DFT results

## perovskite YVO3 (Pnma)
r2SCAN+U+rVV10 results
density: 5.57 g cm⁻³
E_hull (compound itself excluded from the hull): -62 meV/atom

## Hf3 O8 Zr1 (I-42m)
r2SCAN+rVV10 results
density: 9.46 g cm⁻³
E_hull (compound itself excluded from the hull): 37 meV/atom
crystal binding energy relative to isolated atoms: 7.88 eV/atom

## Mn3FeGe2 (Ibam)
r2SCAN results
maximum on-site magnetic moment: 3.72 Bohr magnetons
μ_0M: 0.00 T
abs((N_↑ − N_↓)/(N_↑ + N_↓)) at E_F: 0.00 %
energy change from FM to the most stable non-FM ordering: -18 meV per magnetic atom

## F8 K2 Ni3 (P21/c)
r2SCAN+U results
remark: the magnetic order is undecided
maximum on-site magnetic moment: 1.74 Bohr magnetons
μ_0M: 0.38 T
energy change from FM to the most stable non-FM ordering: 0.0 meV per magnetic atom

## Cu2 S4 Si1 Zn1 (Pc)
r2SCAN results
density: 4.04 g cm⁻³
E_hull (compound itself excluded from the hull): -17 meV/atom
crystal binding energy relative to isolated atoms: 3.90 eV/atom
experiment: Cu2 S4 Si1 Zn1 (α, orthorhombic): density = 3.964 g/cm³ (X-ray density)

## H6 Mg2 Sr1 (P4/mmm)
r2SCAN+rVV10 results
heat of formation: -0.42 eV/atom

## B2 FeBe, spin polarization neglected
r2SCAN results
heat of formation: 0.28 eV/atom

## orthorhombic InVO4
r2SCAN results
heat of formation: -2.29 eV/atom